{"formula": "BiSBr", "case": "sheet, +1.5% biaxial strain in its plane", "xc": "r2SCAN", "lowest optical phonon at the zone centre (negative if imaginary) [cm⁻¹]": -74.54}
{"formula": "cubic perovskite barium titanium oxide", "xc": "vdW-DF-cx", "lowest optical phonon at the zone centre (negative if imaginary) [cm⁻¹]": -175.2}
{"formula": "gallium monosulfide", "case": "nanosheet, ε_biax = +1.2% in plane", "xc": "PET-OMat-S (machine-learned potential)", "lowest optical phonon at the zone centre (negative if imaginary) [cm⁻¹]": 68.29}
{"formula": "lead cadmium selenide PbCdSe2", "sg": "P4/mmm, No. 123", "xc": "PET-OMAD-S (machine-learned potential)", "lowest optical phonon at the zone centre (negative if imaginary) [cm⁻¹]": 24.69}
{"formula": "BaNbO6PbZr", "sg": "Pmmm, No. 47", "xc": "MACE-MPA-0 (machine-learned potential)", "lowest optical phonon at the zone centre (negative if imaginary) [cm⁻¹]": -88.60}
{"formula": "CGeSi10", "sg": "Cm, No. 8", "case": "under +1.12% shear between [010] and [001]", "xc": "GFN1-xTB (tight binding)", "lowest optical phonon at the zone centre (negative if imaginary) [cm⁻¹]": 40.33}
{"formula": "Cd2SSe", "sg": "P3m1, No. 156", "xc": "PBEsol", "lowest optical phonon at the zone centre (negative if imaginary) [cm⁻¹]": 36.59}
{"formula": "GeSi2", "sg": "I-4m2", "case": "-1% uniaxial strain along [001]", "xc": "GFN1-xTB (tight binding)", "lowest optical phonon at the zone centre (negative if imaginary) [cm⁻¹]": 81.41}
{"formula": "MgHg2S2Se", "sg": "P3m1", "xc": "SevenNet-0 (machine-learned potential)", "lowest optical phonon at the zone centre (negative if imaginary) [cm⁻¹]": 15.37}
{"formula": "indium gold chloride In2AuCl3", "sg": "P-3m1, No. 164", "xc": "PET-MAD-S 1.6 (machine-learned potential)", "lowest optical phonon at the zone centre (negative if imaginary) [cm⁻¹]": -77.97}
{"formula": "silver strontium tin sulfide Ag2SrSnS4", "sg": "C2/m, No. 12", "xc": "PET-OMat-S (machine-learned potential)", "lowest optical phonon at the zone centre (negative if imaginary) [cm⁻¹]": 45.82}
{"formula": "Se5Sr2TeZr2", "sg": "Amm2, No. 38", "xc": "MACE-MPA-0 (machine-learned potential)", "lowest optical phonon at the zone centre (negative if imaginary) [cm⁻¹]": -32.75}
{"formula": "CuAlTe2", "sg": "P3m1", "case": "at 4 GPa", "xc": "MACE-MPA-0 (machine-learned potential)", "lowest optical phonon at the zone centre (negative if imaginary) [cm⁻¹]": 34.76}
{"formula": "Y2InN3", "sg": "P-3m1", "xc": "PBEsol", "lowest optical phonon at the zone centre (negative if imaginary) [cm⁻¹]": 95.28, "mean electronic relative permittivity": 9.154, "long-wavelength refractive index (mean over directions)": 3.026}
{"formula": "diplatinum silicide", "sg": "I4/mmm, No. 139", "case": "under biaxial strain of +0.5% in the (001) plane", "xc": "PET-OMAD-S (machine-learned potential)", "lowest optical phonon at the zone centre (negative if imaginary) [cm⁻¹]": 157.4}
{"formula": "Ge2Si", "sg": "I-4m2, No. 119", "case": "+2% (110) biaxial strain, out-of-plane dimension fixed", "xc": "Tersoff (force field)", "lowest optical phonon at the zone centre (negative if imaginary) [cm⁻¹]": 134.6}